Within r²SCAN+rVV10, the Na (110)/ZrH2 (112) interface, coincidence cell 4 is found to have a work of separation per unit area of 0.995 J/m², a shortest nearest-neighbour distance across the interface of 2.29 Å and a work function difference (film minus the substrate) of -0.260 eV.